Simulation summary

a-Nb2O5, one H2O molecule, at one cell's bottleneck, in a ring of 5 Nb and 5 O atoms, centred 1.65 Å from the nearest atom of the undisturbed glass, closest contact H to O 2.17 Å
functional: r2SCAN+rVV10
remark: a learned potential made the glass; bonds of the glass change; for the intact gas, which may also react with the glass; one of the path's saddles is unconfirmed, so the barrier may be too low; a lower path may be missing
length of the hop over the barrier: 2.7 Å
largest net move of an atom of the glass in the hop over the barrier: 1.3 Å
barrier of that single hop from its shallower side (at coarser settings): 0.51 eV
barrier of that single hop from its deeper side (at coarser settings): 1.09 eV

amorphous Sc2O3, one He atom, at one cell's bottleneck, in a ring of 5 Sc and 5 O atoms, centred 1.62 Å from the nearest atom of the undisturbed glass, closest contact He to O 2.03 Å
functional: r2SCAN+rVV10
remark: a learned potential made the glass; bonds of the glass change
length of the hop over the barrier: 2.9 Å
largest net move of an atom of the glass in the hop over the barrier: 0.2 Å
barrier of that single hop from its shallower side (at coarser settings): 0.81 eV
barrier of that single hop from its deeper side (at coarser settings): 1.17 eV